Computed values

Q: What does HSE06-D3(BJ) on r²SCAN+rVV10 geometries give for a bilayer of H-MoSTe (Te-Mo-S from the bottom) on H-MoSTe (S-Mo-Te from the bottom) in AbA CbC stacking (sites lettered from the bottom, anions in capitals) (remark: not checked against measurements; sensitive to the layer spacing, which this method didn't relax)?
A: The energy relative to AbA BaB stacking is 85.19 meV per unit cell.

Task: estimate the G0W0@ωB97X-D3(BJ)//ωB97X-D3(BJ) result for gaseous Zr(OMe)4(PH3) (name: tetramethoxo(phosphine)zirconium) (remark: not checked against measurements).
Answer: binding energy of occupied level 13, counted from the highest, with levels of like energy grouped 15.1 eV, binding energy of occupied level 14, counted from the highest, with levels of like energy grouped 21.4 eV, binding energy of occupied level 15, counted from the highest, with levels of like energy grouped 21.4 eV, binding energy of occupied level 16, counted from the highest, with levels of like energy grouped 29.4 eV and binding energy of occupied level 17, counted from the highest, with levels of like energy grouped 36.9 eV

Task: estimate the LAK on r²SCAN geometries result for an O atom (bonded to 4 Zn; 2.84 Å from the defect) at an O vacancy with one H 3.2 Å away (charge -1; as H on metal; the missing O was bonded to 4 Zn; the metals nearest to the vacant site are Zn at 1.5 Å, Zn at 1.6 Å, Zn at 2.0 Å, Zn at 2.7 Å and Zn at 3.2 Å) in amorphous In-Zn oxide (In:Zn = 1:3) (remark: such values missed their lab check; a learned potential made the glass; it may ionize in a larger cell; metals trap two of the electrons, and in HSE06 such forms are almost never as stable as charge +1; the sign means little, as η is near 1).
Answer: ¹⁷O quadrupolar coupling constant C_Q -2.04 MHz

Task: estimate the HSE06 + transition-state theory with a kT/h prefactor result for a Si dangling bond (backed by three Si, a centre of the Pb family) near the interface of SiO$_2$ on Si$_{0.75}$Ge$_{0.25}$(110) coherently strained to Si (0.7 Å into the Si0.75Ge0.25 from interface 2, total charge -1, reaction: Si-H → H in one of that atom's back bonds) (remark: one path at one site in one model; a carrier stays in the bands, so the reacting atoms have another charge; this method missed its lab check).
Answer: log10 of the zero-point-energy-corrected forward reaction frequency in Hz (s⁻¹) at 125 °C -12.0 and log10 of the zero-point-energy-corrected forward reaction frequency in Hz (s⁻¹) at 400 °C -1.6